First-principles data

A Zn atom (bonded to 3 O and 1 H; to 4 O without the defect; 1.71 Å from the defect) at an O vacancy holding one H (charge +1; as H on metal; the missing O was bonded to 1 Ga and 3 Zn; nearest metals Zn at 1.8 Å, Zn at 1.9 Å, Zn at 2.6 Å, Ga at 3.0 Å and In at 3.4 Å) in glassy InGaZnO4 was studied in HSE06 on r2SCAN geometries (remark: such values missed their lab check; a learned potential made the glass; the sign means little, as η is near 1), where its ⁶⁷Zn C_Q equals 15.2 MHz.